First-principles data

## AlN, B–Mg complex (B$_{\mathrm{Al}}$–Mg$_{\mathrm{Al}}$), charge +1, spin 1, about Cs symmetry, nucleus: Al with 4 N at 1.87 to 1.91 Å, 5.88 Å from the atom with the most spin, mean of 2 alike
HSE06 results
quadrupole coupling constant C$_{Q}$(²⁷Al): 5.34 MHz
EFG asymmetry parameter η: 0.57
Voronoi spin population of the atom: -0.004 electrons
s-projected spin magnetization within the atom's PAW sphere: -0.003 electrons
PAW-sphere p spin population of the atom: -0.005 electrons
integrated d spin density inside the atomic PAW sphere: 0.003 electrons

## excess Y atom dissolved in porous OSG (SiCOH) at two methyl groups per three Si, charge 0, mean over cells' lowest sites
PBEsol on r2SCAN geometries results
remark: not checked against measurements; the glass is a bond-switching model
E$_{sol}$ (ref. bulk Y): 0.76 eV
solution energy relative to a free yttrium atom: -3.85 eV

## Ta (Im-3m), kink in the step along [1-11] on the (110) surface, unreconstructed, from the vicinal (15 10 -3) surface with kinks 10.4 Å apart and terraces 9.1 Å wide, for the Ta atom with 11 neighbours within 3.41 Å
PBEsol results
displacement Δz from the ideal bulk site along the outward normal of the vicinal surface: 0.01 Å
mean bond strain with respect to the bulk crystal: -0.1 %
mean energy of the filled d states (E$_{F}$ set to zero): -1.57 eV

## cubic Sc2O3 (Ia-3), Fe on Sc's site, on the 8a site with 6 O neighbours at a mean 2.12 Å
HSE06 results
remark: a charge may not be stable; the carriers may be the host's own; this method missed its lab check
maximum stable charge state, q$_{max}$: 3 e

## amorphous InGaZnO$_{4}$ with 6.9 OH/nm², band of the torsion of OH bonded to Sn (one mode per cell) at the reacting site after the step O-SnMe3* + H2O → O-SnMe2(OH)* + CH4 (earlier: SnMe4 binds at O-H and loses Me as CH4), 1.2 nm² cell
rev-vdW-DF2 results
remark: such values missed their lab check in r2SCAN+rVV10; one small patch, and a learned potential made the glass; the product may have lower forms; less sure, as it couples to atoms that were held
harm. freq.: 695 1/cm

## α-cristobalite SiO2(101) with 4.9 single silanols per nm², C atom (in C4H12N2Sb; bonded to 3 H and N; one of 4 alike) of the adsorbed product of the step O-H* + Sb(NMe2)3 → O-Sb(NMe2)2* + HNMe2, coverage 0.61 per nm²
r2SCAN ΔSCF on r2SCAN+rVV10 geometries results
remark: not checked against measurements; the product may have lower forms; less sure, as electrons probably drifted into a level that the hole pulls down
core-level C 1s binding-energy shift (relative to C bonded to 3 H and N in gaseous Sb(NMe2)3): 0.17 eV
final-state (screening) part of the C 1s shift (relative to C bonded to 3 H and N in gaseous Sb(NMe2)3): -0.56 eV

## N/Mo(211) with 16.5 N atoms nm⁻² adsorbed on the originally clean surface, 0.97 nm² cell
r2SCAN+rVV10 results
remark: a rebuilt layer, which a real surface needn't reach; its electronic state is in doubt; r2SCAN+rVV10's magnetism here may be an artefact; this method missed its lab check on level shifts
work function Φ: 4.71 eV
change in surface work function compared with the surface before modification: 0.51 eV

## bare (101) surface of anatase TiO$_{2}$, C atom (bonded to H, O and 2 C) of intact adsorbed AlMe2(OiPr), coverage 0.86 per nm²
r2SCAN ΔSCF on r2SCAN+rVV10 geometries results
remark: not checked against measurements
shift in carbon 1s binding energy from that of carbon bonded to H, O and 2 C in an isolated AlMe2(OiPr) molecule: -0.35 eV
initial-state part of the C 1s shift (relative to C bonded to H, O and 2 C in gaseous AlMe2(OiPr)): 0.93 eV
final-state (screening) contribution to the C 1s core-level binding-energy shift relative to C bonded to H, O and 2 C in gaseous AlMe2(OiPr): -1.28 eV